Computed values

Ca₂AuN (calcium gold nitride) in Cmcm, #63, holes in the valence band by r²SCAN + spin-orbit coupling (remark: The undoped crystal's own electrons and holes change the coefficient by 10 μV/K or more up to 10²⁰ per cm³ at 300 K, up to 10²⁰ at 600 K and up to 10²¹ at 900 K, and the second set's often at heavier doping and lower temperature too. Those values, of which some even have their sign reversed, hang on the overlap, and on giving electrons and holes the same relaxation time. r2SCAN can close a real gap. HSE06 gives these bands no gap) -> maximum S²σ/τ at room temperature 16 ×10¹⁰ W/(m K² s)
CaAlPO in Pmc2$_{1}$ by r2SCAN meta-GGA -> hole polaron effective mass 1.7 m_e
Mn$_{5}$Ru in Cmmm by r²SCAN + spin-orbit coupling -> Ru orbital moment for magnetization along the b axis 0.005 μ_B, local orbital moment on Ru for spin quantisation along the a axis -0.002 μ_B
SrIr$_{4}$In$_{8}$ in I4/mmm, Mössbauer signal from 193Ir nuclei by r2SCAN meta-GGA -> Ir Mössbauer ΔE$_{Q}$ -1.69 mm/s, EFG V$_{zz}$ (Ir) -10.9 ×10²¹ V/m², electric field gradient asymmetry η at the iridium nucleus 0.07
Mo(100) (Im$\bar{3}$m)/SiO$_{2}$(001) (P4$_{1}$2$_{1}$2) by r²SCAN+rVV10 -> potential step due to the interface dipole -1.04 eV
Sc$_{5}$HfAu$_{6}$ in Immm by r2SCAN meta-GGA -> EFG V$_{zz}$ (Hf) 2.69 ×10²¹ V/m², magnitude of e²qQ/h at the Hf site 219 MHz, highest NQR transition frequency for Hf 44.2 MHz
Hg2ZnF8 in P-1 by r²SCAN+rVV10 -> EFG V$_{zz}$ (Hg) 7.83 ×10²¹ V/m², electric field gradient asymmetry η at the mercury nucleus 0.77, magnitude of e²qQ/h at the Hg site 73.3 MHz, highest NQR transition frequency for Hg 40.1 MHz
BaSrTiSe4 in P21/m, electrons by r²SCAN + spin-orbit coupling -> maximum S²σ/τ at 900 K 16 ×10¹⁰ W/(m K² s)
In$_{4}$Sn$_{3}$O$_{12}$ in P1, native O interstitial, in the growth that favours it most by r²SCAN with HSE06 band edges -> defect formation energy at the valence band maximum (q = +3) 0.47 eV
InGaO$_{3}$(0001) (P6$_{3}$/mmc) grown on PoO$_{2}$(111) (Fm$\bar{3}$m) by r²SCAN+rVV10 with HSE06 band edges (remark: this method missed its lab check) -> conduction-band edge of InGaO$_{3}$ above that of PoO$_{2}$ 1.73 eV
I41md TaAs(101) on Ia-3d Y3Al5O12(110) by r²SCAN+rVV10 (remark: this method failed a lab check: work of separation) -> W$_{sep}$ 1.73 J/m^2
VFe$_{4}$AlSi$_{2}$ in R$\bar{3}$m, holes in the valence band by HSE06 + spin-orbit coupling -> S (300 K, doping 1e+18 cm⁻³) 569 uV/K, S (300 K, doping 1e+19 cm⁻³) 373 uV/K, S (300 K, doping 1e+20 cm⁻³) 194 uV/K, S (300 K, doping 1e+21 cm⁻³) 72 uV/K
GaVO$_{2}$ in C2/m by r2SCAN meta-GGA -> Néel temperature 152 K, Weiss temperature θ$_{W}$ 33 K
Pd$_{5}$AgP in P4/mmm, neutral vacant Ag site, Ag-rich by r2SCAN meta-GGA (remark: ends as Pd on Ag's site beside a vacancy of Pd) -> energy of formation 1.2 eV
Mg$_{3}$Pt$_{4}$B$_{3}$ in I$\bar{4}$3d by r2SCAN meta-GGA -> EFG V$_{zz}$ (Pt) 23.4 ×10²¹ V/m², electric field gradient asymmetry η at the platinum nucleus 0.00
TiNbNi$_{2}$Si$_{4}$ in P4mm by r²SCAN + spin-orbit coupling -> local orbital moment on Nb for spin quantisation along the a axis 0.000 μ_B, local orbital moment on Ni for spin quantisation along the a axis 0.020 μ_B
Cu$_{2}$MgSiTeSe$_{3}$ in Cm by r2SCAN meta-GGA -> √⟨u_a²⟩ of Se at 298 K 0.103 Å, square root of the b-axis mean-square displacement of Se at 298 K 0.102 Å, rms displacement of Se along c at 298 K 0.100 Å
CsSb(PO$_{4}$)$_{2}$ in P$\bar{3}$, holes in the valence band by r²SCAN + spin-orbit coupling -> maximum S²σ/τ at 900 K 17 ×10¹⁰ W/(m K² s)
BaIn$_{2}$Se$_{4}$ in I422 by r²SCAN+rVV10 -> rms displacement of Ba along c at 298 K 0.147 Å, r.m.s. amplitude of thermal vibration of Ba transverse to the c-axis at T = 298 K 0.110 Å, rms displacement of In along c at 298 K 0.095 Å, r.m.s. amplitude of thermal vibration of In transverse to the c-axis at T = 298 K 0.133 Å, rms displacement of Se along c at 298 K 0.121 Å, r.m.s. amplitude of thermal vibration of Se transverse to the c-axis at T = 298 K 0.122 Å
MnPt5Ge in P4/mmm by r²SCAN + spin-orbit coupling -> Mn orbital moment for magnetization along the c axis 0.032 μ_B, Ge orbital moment for magnetization along the c axis -0.002 μ_B, Mn orbital moment for magnetization along [110] 0.031 μ_B, Ge orbital moment for magnetization along [110] 0.000 μ_B
WMoS$_{4}$ in P$\bar{3}$m1 by HSE06 + spin-orbit coupling -> undoped electrical conductivity over relaxation time along the a axis at 600 K 2.4e-05 ×10¹⁸ per Ω m s, intrinsic electrical conductivity in the c direction divided by the relaxation time at 600 K 1.5e-06 ×10¹⁸ per Ω m s, intrinsic electrical conductivity in the c direction divided by the relaxation time at 900 K 0.00025 ×10¹⁸ per Ω m s
SrIrSi in Cmce by r2SCAN meta-GGA -> magnitude of e²qQ/h at the Ir site 576 MHz, highest NQR transition frequency for Ir 322 MHz
Cr2NiRh6 in C2/m by r2SCAN meta-GGA -> mean spins by Hirshfeld partitioning (Cr) 2.71 μB
Ba$_{5}$Pt$_{2}$ in C2/c by r2SCAN meta-GGA -> EFG V$_{zz}$ (Pt) -13.3 ×10²¹ V/m², electric field gradient asymmetry η at the platinum nucleus 0.77